- decomposition of chemisorbed or physisorbed CoH(PF3) to surface-bound Co(PF3) and H on Co/Si-terminated CoSi2(110): rev-vdW-DF2 transition-state Co–H bond length for the bond being broken 2.08 angstrom, ν_imag of the transition state (magnitude, slab frozen) 382 cm^-1, net adsorbate charge at the transition state from Bader analysis -0.48 e, ΔZPE‡ (forward) -0.03 eV